First-principles data

ZrSnS4, (110) film, about 8 Å thick ({100} on the underlying cubic axes), with Te for the outermost S
functional: DFT (r2SCAN)
valence band maximum below the vacuum level: 5.81 eV

SiGe (Amm2), (010) surface, 13.9 Å film, hydrogen-capped
functional: DFT (r2SCAN)
valence band maximum below the vacuum level: 4.55 eV